Calculated properties

We ran DFT-HSE06 on LaBi3Se6 (P21/m) and found that its calculated band gap is 1.4 eV.

We ran DFT-r2SCAN on B2 CoGa (Pm-3m, #221) and found that its largest atomic moment is 0.72 μB, its magnetisation is 0.00 T, its size of the spin polarisation at Fermi level is 0.00 % and its lead of parallel spins over the best other order is -38.6 meV per magnetic atom.

When a (001) slab of LiGa$_3$As$_2$Te$_2$ (P-4m2, #115) is calculated with r2SCAN+rVV10, the surface energy is 0.5 J/m2.

When CuGePS (R3m) is calculated with derived from HSE06, and from the study of doping limits (r2SCAN, against HSE06's band edges), the span between the two doping limits is 1.60 eV.

When SeF$_6$ (R-3, #148) (gap: G0W0) is calculated with the Bethe-Salpeter equation (on r2SCAN's bands, from G0W0's gap), the calculated photon energy of the first bright exciton (counted from G0W0's gap) is 6.53 eV.

We ran DFT-r2SCAN on a (221) slab of B2 TiCo (Pm-3m, #221) and found that its work function is 3.6 eV.

We ran RPBE on the (001) surface of TaPd (P4/nmm) and found that its adsorption energy of H by RPBE is -0.11 eV.

We ran DFT-HSE06 on Ca$_3$CdSe$_4$ (P-43m, #215) and found that its calculated least direct gap is 3.18 eV.

When Co47PdGa16 (Fmm2) is calculated with DFT-r2SCAN, the net moment is 1.2 μB/atom.

We ran DFT-r2SCAN on VMnP$_2$ (Pmc2$_1$, #26) (remark: the magnetic order is undecided) and found that its net moment is 0.0 μB/atom.

When a (010) slab of AgSn$_2$As$_3$ (Cc, #9) is calculated with RPBE (remark: on (010), O next to Sn, H to As), the barrier to splitting gaseous H2O in RPBE is 0.52 eV, the barrier to splitting adsorbed H2O in RPBE is 0.86 eV, the transition-state energy for splitting H2O in RPBE is 0.52 eV and the energy of H2O's fragments side by side in RPBE is -0.39 eV.

We ran DFT-r2SCAN on the (100) surface of B19 WIr (Pmma) and found that its surface energy is 2.8 J/m2.

When Ca$_3$Al$_2$O$_6$ (R-3, #148) is calculated with r2SCAN+U ΔSCF, scaled to measurement (remark: in a strongly distorted host), the estimated energy of Ce³⁺'s lowest 4f-5d absorption is 3.03 eV.

We ran DFT-HSE06 on CsSbO$_2$ (C2/c, #15) and found that its calculated least direct gap is 3.43 eV and its calculated band gap with spin-orbit coupling is 3.41 eV.

We ran derived from HSE06, and from the study of self-trapping (r2SCAN, with the carrier's self-interaction removed), with any spin-orbit correction on cubic ZrO2 (Fm-3m) and found that its calculated band gap, with any spin-orbit shift, less the depth of the self-trapped electron's level is 4.02 eV.

When a (010) slab of HfZr$_2$Ni (Cmcm, #63) is calculated with DFT-r2SCAN, the adsorption energy of H by r2SCAN is -1.26 eV.